{"formula": "reaction Co(acac)2* + H* → Co(acac)* + Hacac* on Si-terminated CoSi2(111) precovered with 8.1 H per nm²", "case": "1.49 nm² cell, Hacac: acetylacetone (enol), acac: acetylacetonate", "xc": "harmonic transition-state theory on optB88-vdW//rev-vdW-DF2", "remark": "the same calculation in rev-vdW-DF2 missed its lab check on clean surfaces' barriers; the layer has a lower arrangement that the search missed; the barrier may be too high, as the path starts above the reactants' lowest state; DFT didn't follow the whole path; may be too fast, as any rise to the separated fragments isn't counted", "log10 of the forward rate constant in s⁻¹ (200 °C, per site at unit coverages)": 0.9, "log10 of the forward rate constant in s⁻¹ (300 °C, per site at unit coverages)": 3.3, "log10 of the forward rate constant in s⁻¹ (400 °C, per site at unit coverages)": 5.0}
{"formula": "HfSiO4", "sg": "I41/amd", "case": "vacancy of Si, charge +2, spin 2, about Cs symmetry, nucleus: O with 1 Si at 1.86 Å and 2 Hf at 2.28 to 2.30 Å, 4.56 Å from the atom with the most spin, mean of 2 alike", "xc": "PBEsol on HSE06 geometries", "remark": "a lower, rearranged state exists; the state is in doubt", "isotropic ¹⁷O hyperfine coupling a [MHz]": -5.82, "axial ¹⁷O hyperfine coupling b (A∥ = a + 2b) [MHz]": -22.1, "quadrupole coupling eQVzz/h of ¹⁷O [MHz]": -7.51, "net spin on the atom (in its Voronoi cell) [electrons]": 0.633}
{"formula": "zincite (ZnO)", "case": "pair made of a substitutional silver impurity at the zinc site and a zinc vacancy (Ag(Zn)–V(Zn)), charge 0, spin 1/2, about Cs symmetry, nucleus: Zn with 4 O at 1.96 to 1.98 Å, 4.39 Å from the atom with the most spin, mean of 2 alike", "xc": "DD-PBE0 on HSE06 geometries", "remark": "the isotropic part lacks core polarization", "isotropic ⁶⁷Zn hyperfine coupling a [MHz]": -1.51, "axial ⁶⁷Zn hyperfine coupling b (A∥ = a + 2b) [MHz]": 0.19}
{"formula": "a-InGaO (In:Ga = 1:5)", "case": "Ga atom (bonded to 4 O; 3.70 Å from the defect) at an O vacancy (charge 0; the missing O was bonded to 3 Ga; nearest metals Ga at 1.5 Å, Ga at 1.8 Å, Ga at 2.4 Å, Ga at 2.9 Å and In at 3.6 Å)", "xc": "LAK on r²SCAN geometries", "remark": "such values missed their lab check; a learned potential made the glass", "quadrupole coupling C_Q of ⁷¹Ga [MHz]": 13.4}
{"formula": "hexagonal wurtzite CdS (P6₃mc) containing 5.5×10²⁰ Ga per cm³ on Cd sites, 2.78% of them", "case": "periodically repeated neutral impurity, at the pure host's r2SCAN+rVV10 lattice constants, SOC not included", "xc": "LAK on r²SCAN geometries", "remark": "not checked against measurements", "dopant scattering potential for electrons (rms matrix element times cell volume, between states 0.47 Å⁻¹ apart and 0.85 eV from the band edge) [eV Å³]": 160}
{"formula": "m-HfO2(001), clean surface", "case": "etch step ClF3(g) → ClF (near the surface, with no covalent bond to it) + F (on 1 Hf and 1 O) + F (on 2 Hf) (ClF3 breaking its Cl-F bond), in-plane supercell area: 1.06 nm2", "xc": "RPBE//r²SCAN+rVV10", "remark": "not checked against measurements; the surface is metastable, as it has a lower form", "energy of the same dissociation (from the separated reactants to its lowest product found, which may be bonded otherwise than in the equation) [eV]": -1.51}
{"formula": "TiSi2", "sg": "Cmcm", "case": "interstitial N, most stable site, N next to 3 Si and 2 Ti", "xc": "DFT-r2SCAN", "Bader charge of N [e]": -2.33, "Bader volume of N [Å³]": 11.4}
{"formula": "reaction Rh(cyclo[CCHCHCHCH])* → Rh* + cyclo[CCHCHCHCH]* on Si-terminated MnP-type RhSi(011) (axes b < a < c) precovered with 15.2 Si per nm²", "case": "periodic surface cell of 1.58 square nanometres", "xc": "rev-vdW-DF2", "remark": "the saddle has no imaginary mode on a rigid slab; the surface itself rearranges", "Rh-C distance in the transition state (breaking bond) [Å]": 2.84, "net Bader charge on the adsorbate in the transition state [e]": -2.18, "zero-point correction to the forward barrier [eV]": -0.04}
{"formula": "amorphous oxide with a metal composition of In:Ga:Zn = 2:1:2", "case": "Ga atom (bonded to 5 O at 1.88 to 2.06 Å), defect-free, melt-quenched sample 7", "xc": "LAK on r²SCAN geometries", "remark": "such values missed their lab check; a learned potential made the glass", "quadrupole coupling C_Q of ⁷¹Ga [MHz]": -17.0}
{"formula": "a single Zn adatom on monolayer WSe2", "xc": "DFT-PBEsol", "remark": "the same calculation in r2SCAN+rVV10 missed its lab check on metal adatoms", "adsorption energy from the free atom (negative if bound) [eV]": -0.145}
{"formula": "aqueous-phase rupture of the Si–O linkage in Si(OH)3-OGe(OH)3, a cluster mimicking the oxide on SiGe, by the H2PO4⁻ anion", "case": "associative pathway, 3 additional explicit waters, etchant concentration 1 mol/L", "xc": "ωB97M-V/SMD//B3LYP-D4", "remark": "this method missed its lab check", "Gibbs energy of the reactant complex relative to the separated reactants (25 °C) [kJ/mol]": -8.5, "Gibbs energy of the first transition state relative to the separated reactants (Si-O forms, 25 °C) [kJ/mol]": 22.9, "Gibbs energy of the intermediate relative to the separated reactants (adduct, 25 °C) [kJ/mol]": 17.1, "Gibbs energy of the second transition state relative to the separated reactants (Si-O breaks and 2 H transfers, 25 °C) [kJ/mol]": 52.2, "Gibbs energy of the product complex relative to the separated reactants (25 °C) [kJ/mol]": -0.9}
{"formula": "clean (110) face of TiO2 in the rutile structure", "case": "surface Ti atom (bonded to 5 O, and to N of the adsorbate; 1.2 Å below the adsorbate-free surface's top heavy atom; one of 2 alike) beside the adsorbed product of the step N2H4 → NHNH2* + H* (N2H4 dissociates at a bond to H), adsorbed at a surface density of 0.87 × 10¹⁴ per cm²", "xc": "r²SCAN ΔSCF on r²SCAN+rVV10 geometries", "remark": "its calibration, in a metal, may not carry over; the product may have lower forms; less sure for a transition metal in a compound", "core-level Ti 2p3/2 binding energy (from the vacuum level of the adsorbate-free surface, calibrated to one measured line) [eV]": 463.61}
{"formula": "shorted capacitor of polar (Pca21) ZrO2 (001) on Ti-ended TiN(111) and under Mo(110)", "case": "8 cation planes thick, rock-salt TiN and bcc Mo strained to fit the film, abrupt single-domain model, polarization counted from cubic fluorite, polarized toward the top interface, planes counted from the interface that the polarization points away from", "xc": "r²SCAN+rVV10", "remark": "not checked against measurements", "mean cation Bader charge in cation plane 7 [e]": 2.67, "mean cation Bader charge in cation plane 8 [e]": 2.25}
{"formula": "amorphous In-Ga oxide (In:Ga = 2:1)", "case": "O atom (bonded to 2 In and 1 Ga; 2.95 Å from the defect) at interstitial H (charge +1; as a hydroxyl; nearest metals In at 2.6 Å, Ga at 2.6 Å, In at 2.7 Å, In at 2.8 Å and In at 3.5 Å)", "xc": "DFT-r2SCAN", "remark": "not checked against measurements; a learned potential made the glass; without the cell's charged background, about 0.2 eV higher per unit of positive charge; with the core hole its sign may differ", "initial-state O 1s binding-energy shift (relative to its element's mean in the defect-free film) [eV]": -0.01, "initial-state O 1s binding-energy shift (relative to the same atom without the defect) [eV]": 0.06}
{"formula": "amorphous ZnSnO3", "case": "one Ne atom, at one cell's lowest site, centred 2.29 Å from the nearest atom of the undisturbed glass, closest contact Ne to O 2.41 Å", "xc": "r²SCAN on r²SCAN+rVV10 geometries", "remark": "not checked against measurements; a learned potential made the glass", "solution energy (from the free gas, negative if bound) [eV]": 0.61}
{"formula": "hydroxylated (001) surface of monoclinic ZrO2 with 7.5 bridging OH groups per nm²", "case": "surface O atom (bonded to 2 Zr, and to Hf of the adsorbate; 0.1 Å below the adsorbate-free surface's top heavy atom; one of 2 alike) beside the adsorbed product of the step O-H* + O-Hf(NEtMe)3* → (O)2Hf(NEtMe)2* + HNEtMe (earlier: Hf(NEtMe)4 binds at O-H and loses NEtMe as HNEtMe), adsorbed at a surface density of 0.93 × 10¹⁴ per cm²", "xc": "HSE06 ΔSCF on r²SCAN+rVV10 geometries", "remark": "its lab check passed, but had no case like this; the product may have lower forms", "core-level O 1s binding energy (from the vacuum level of the adsorbate-free surface, calibrated to one measured line) [eV]": 534.87, "core-level O 1s binding-energy shift (relative to the substrate's own line) [eV]": -0.17}
{"formula": "Pt", "sg": "Fm-3m, #225", "case": "phosphorus interstitial defect (P(i)), P_P2 = 1 bar, solid solution only, compounds not considered", "xc": "r²SCAN+rVV10 on rescaled r²SCAN geometries", "remark": "not checked against measurements; run without spin, though r2SCAN would give the crystal moments", "log10 of the solubility in P atoms per host atom (800 °C)": -2.8}
{"formula": "gaseous Ni(CH3N(CH3)NH)Cp", "xc": "r²SCAN-D4//ωB97X-D3(BJ)", "energy of the triplet relative to the singlet [kJ/mol]": 36.4}
{"formula": "wurtzite AlN", "case": "pair made of a substitutional scandium impurity at the aluminum site and a hydrogen interstitial defect (Sc(Al)–H(i)), charge +1, atom: Sc with 4 N at 2.03 to 2.13 Å, part of the defect", "xc": "HSE06 ΔSCF on r²SCAN geometries", "remark": "such values missed their lab check, which had only other elements", "core-level Sc 2p binding-energy shift (relative to Sc on Al's site at charge 0) [eV]": 1.15}
{"formula": "GaAs", "sg": "F-43m, #216", "case": "V_Ga at the As core of the Lomer edge dislocation, Burgers vector 1/2⟨110⟩, line along ⟨110⟩, glide plane (001), core structure: 5/7 ring, one defect per 16.0 Å of line", "xc": "HSE06 on r²SCAN geometries", "remark": "not checked against measurements; includes the potential of a charged line, which depends on the cell; the crystal between the cell's cores is strongly sheared", "transition level above the bulk valence band (-1/-3, at the core) [eV]": 0.66}
{"formula": "clean (111) surface of copper", "case": "C atom (in a molecule with no bond to the surface; bonded to 3 H and C; one of 3 alike) of intact adsorbed NEt3, adsorbed at a surface density of 1.14 × 10¹⁴ per cm²", "xc": "r²SCAN ΔSCF on r²SCAN+rVV10 geometries", "remark": "not checked against measurements; the hole is probably overscreened in this small cell; a charge-transfer final state, so the main line may lie higher", "core-level C 1s binding-energy shift (relative to C bonded to 3 H and C in gaseous NEt3, after adding the adsorbate-free surface's work function) [eV]": -0.59, "final-state (screening) part of the C 1s shift (relative to C bonded to 3 H and C in gaseous NEt3, after adding the adsorbate-free surface's work function) [eV]": -1.86}
{"formula": "the gas-phase oxidative addition RhCl3 + HBr → RhHBrCl3", "xc": "PW6B95-D3(BJ)//ωB97X-D3(BJ)", "remark": "the same calculation in ωB97M-V missed its lab check on transition metals' reaction enthalpies; a ground state's spin is unsure; a species has a lower, rearranged form", "reaction enthalpy at 298 K [kJ/mol]": 16.6}
{"formula": "5-atom iron cluster on the (0001) surface of titanium", "case": "putative global minimum, unreacted with the surface", "xc": "DFT-PBEsol", "remark": "the same calculation in r2SCAN+rVV10 missed its lab check; includes a change of the slab's own moment; a larger cell may hold a lower, longer shape; the program warned about an electronic state; the slab's magnetism may be an artefact; its magnetic state differs between methods", "binding energy per atom against isolated adatoms (positive if bound) [eV]": 0.07, "energy to detach one atom as an isolated adatom [eV]": 0.20, "energy per atom relative to the bulk metal [eV]": 0.32, "binding energy per atom against free atoms (positive if bound) [eV]": 5.33}
{"formula": "non-polar orthorhombic (Pbcn) Hf0.5Zr0.5O2 with Y on 3.12% of the cation sites and F on 1.56% of the anion sites", "case": "stress-free, one quasi-random Zr16Hf15YO63F cell", "xc": "r²SCAN+rVV10", "remark": "not checked against measurements", "shortest edge of the pseudocubic cell [Å]": 4.975, "middle edge of the pseudocubic cell [Å]": 5.207, "longest edge of the pseudocubic cell [Å]": 5.677}